Simulation summary

r2SCAN+rVV10 predicts that La5S6 (C2/m) has an elastic constant (C44) of 51.2 GPa, an elastic constant (C55) of 51.1 GPa, an elastic constant (C66) of 35.6 GPa, an elastic constant (C15) of -21.1 GPa, an elastic constant (C25) of 21.1 GPa and an elastic constant (C35) of -0.1 GPa.
r2SCAN gives KCaF3 (Pnma) an elastic constant (C44) of 19.8 GPa, an elastic constant (C55) of 31.6 GPa and an elastic constant (C66) of 23.1 GPa.
r2SCAN gives ZnSbF6 (R-3) an elastic constant (C15) of 1.0 GPa.
r2SCAN predicts that Cs4(HSeO4)2(H3AsO4)(SeO4) (P2_1) has an elastic constant (C46) of -1.6 GPa.
r2SCAN predicts that BaCaCuS3 (C2/m) has an elastic constant (C44) of 24.9 GPa, an elastic constant (C55) of 6.2 GPa, an elastic constant (C66) of 36.0 GPa, an elastic constant (C15) of 7.0 GPa, an elastic constant (C25) of 3.0 GPa and an elastic constant (C35) of 8.9 GPa.
r2SCAN+rVV10 gives La6BiAs2S3 (C2/m) an elastic constant (C46) of -11.2 GPa.
r2SCAN gives Sr6Bi2Al12O27 (R3) an elastic constant (C15) of 0.4 GPa.
r2SCAN predicts that SrNiAl2 (Cmcm) has an elastic constant (C44) of 32.3 GPa, an elastic constant (C55) of 66.3 GPa and an elastic constant (C66) of 30.9 GPa.
r2SCAN predicts that RbBS3 (P2_1/c) has an elastic constant (C11) of 26.8 GPa, an elastic constant (C12) of 11.7 GPa, an elastic constant (C13) of 10.4 GPa, an elastic constant (C22) of 32.0 GPa, an elastic constant (C23) of 6.0 GPa and an elastic constant (C33) of 68.3 GPa.
r2SCAN gives CoPd2 (C2/m) an elastic constant (C44) of 63.5 GPa, an elastic constant (C55) of 61.4 GPa, an elastic constant (C66) of 71.4 GPa, an elastic constant (C15) of -28.6 GPa, an elastic constant (C25) of 3.3 GPa and an elastic constant (C35) of 18.0 GPa.
r2SCAN+rVV10 predicts that C10H16ClN (P2_1) has an elastic constant (C44) of 3.9 GPa, an elastic constant (C55) of 3.2 GPa, an elastic constant (C66) of 3.5 GPa, an elastic constant (C15) of 0.8 GPa, an elastic constant (C25) of -0.3 GPa and an elastic constant (C35) of -2.1 GPa.
r2SCAN+rVV10 predicts that CaSn3Te4 (I4/mmm) has an elastic constant (C11) of 125 GPa, an elastic constant (C12) of 5.9 GPa, an elastic constant (C13) of 6.3 GPa, an elastic constant (C33) of 123 GPa, an elastic constant (C44) of 15.2 GPa and an elastic constant (C66) of 16.1 GPa.
r2SCAN gives Sc2CrHfS6 (R3) an elastic constant (C15) of -2.8 GPa.
r2SCAN gives Mg3AgAu4 (P4/mmm) an elastic constant (C11) of 154 GPa, an elastic constant (C12) of 45.8 GPa, an elastic constant (C13) of 97.6 GPa, an elastic constant (C33) of 106 GPa, an elastic constant (C44) of 57.5 GPa and an elastic constant (C66) of 6.7 GPa.
r2SCAN predicts that Sr2NiPt4Si3 (P-4m2) has an elastic constant (C11) of 179 GPa, an elastic constant (C12) of 88.0 GPa, an elastic constant (C13) of 114 GPa, an elastic constant (C33) of 185 GPa, an elastic constant (C44) of 53.7 GPa and an elastic constant (C66) of 15.5 GPa.
r2SCAN predicts that V2FeRuSb2 (Pm) has an elastic constant (C44) of 61.1 GPa, an elastic constant (C55) of 61.2 GPa, an elastic constant (C66) of 49.6 GPa, an elastic constant (C15) of 14.8 GPa, an elastic constant (C25) of -9.3 GPa and an elastic constant (C35) of 2.1 GPa.